Calculated properties

TiNb2Si3Ge3 (C2)
functional: optB86b-vdW
remark: doubtful: it includes the strain energy of another functional's geometry
formation energy referenced to the C222 phases of TiNb2Ge6 and TiNb2Si6: 25.95 meV atom⁻¹